Computed values

With DFT (r2SCAN), we obtain for AgBa2In (#11) a permittivity at 633 nm (ε1) of -3.8 and a permittivity at 633 nm (ε2) of 12.
With r²SCAN+U, we obtain for CrGaO6V (#102) an electrons per atom (filled shells, Ga 4s) of 0.5, a band centre from the valence band top (filled shells, Ga 4s) of -6.71 eV, an electrons per atom (filled shells, Ga 4p) of 0.7, a band centre from the valence band top (filled shells, Ga 4p) of -4.89 eV, an electrons per atom (filled shells, Cr 3d) of 3.9 and a band centre from the valence band top (filled shells, Cr 3d) of -3.29 eV.
Calculations on Br5Ce2F2 (#65) with r²SCAN+U yield a magnetisation of 0.039 T and a spin polarisation at Fermi level of 95 %.
With DFT (r2SCAN), we obtain for CaRu2Si2 (#70) an interband ε2 (0.5 eV) of 32, an interband ε2 (0.75 eV) of 14, an interband ε2 (1 eV) of 26, an interband ε2 (1.25 eV) of 22, an interband ε2 (1.5 eV) of 19 and an interband ε2 (2 eV) of 13.